Computed values

- CaMg4Te5 (space group No. 12): r²SCAN+rVV10 (remark: the crystal is unstable) reaction energy for loss of solid Te 1.96 eV per Te atom